Calculated properties

- θ-CuGa2 in P4/mmm: DFT-LDA electronic density of states near the Fermi level (within about 0.4 eV) 0.264 states/eV per atom
- Ga₅Al₂P₄Sb₃ in Cm, antimony-site sulfur (S_Sb) (site 2 of 3), 1 in 9: mBEEF (remark: doubtful: it includes the strain energy of another functional's geometry) energy of substitution -0.33 eV
- SrMg₅P₄(112̄0) surface in P3̄m1, 8.4 Å film: r2SCAN+D3(BJ)-ATM electron affinity 2.65 eV
- c-Zr₃N₄ in I4̄3d, neutral missing nitrogen atom (V_N), 28-atom cell, Zr-rich: DFT-LDA (remark: doubtful: it includes the strain energy of another functional's geometry) defect formation energy -0.07 eV
- NaPd₃Ge₂ in Imma, palladium-site copper (Cu_Pd) (site 2 of 2), 1 in 18: HSE03 electronic density of states near the Fermi level (within about 0.4 eV) 0.190 states/eV per atom
- Ti₃Ru in Immm: DFT-LDA electronic density of states near the Fermi level (within about 0.2 eV) 1.078 states/eV per atom, average Fermi velocity 2.926 10⁵ m/s, Hill-averaged shear modulus G_H 77.09 GPa, VRH Young's modulus 200.6 GPa, Poisson's ratio (Hill) 0.301, longitudinal wave velocity of the polycrystalline aggregate 6.267 km s⁻¹
- Ti5Zn4Al in P4/mmm, (110) surface, 4.0 Å film: HSE06 hybrid DFT electronic density of states near the Fermi level (within about 0.2 eV) 0.372 states/eV per atom, spin polarization near the Fermi level -29.30 %, maximum spin magnetic moment on a single atom 1.180 μ_B
- Sc₃Co₂Pd in P4/mmm: r2SCAN+rVV10 electronic density of states near the Fermi level (within about 0.4 eV) 0.377 states/eV per atom, spin polarization near the Fermi level 41.04 %, maximum spin magnetic moment on a single atom 1.231 μ_B